compound  system  method  remark  isotropic ¹¹⁵In hyperfine coupling [MHz]  principal ¹¹⁵In hyperfine value (smallest in size) [MHz]  principal ¹¹⁵In hyperfine value (middle in size) [MHz]  principal ¹¹⁵In hyperfine value (largest in size) [MHz]
amorphous InGaZnO4  In atom (neighbours O at 2.08, 2.09, 2.13, 2.26 and 2.27 Å; nearest metal Zn at 3.10 Å; 2.35 Å from the defect) at an O vacancy (charge +1; the missing O was bonded to 3 In and 1 Zn; nearest metals In at 2.1 Å, In at 2.3 Å, In at 2.4 Å, Zn at 2.4 Å and Zn at 3.0 Å)  LAK on r²SCAN geometries  not checked against measurements; a learned potential made the glass; it may ionize in a larger cell; the isotropic part lacks core polarization; this form is never the stable one in HSE06  289  283  285  300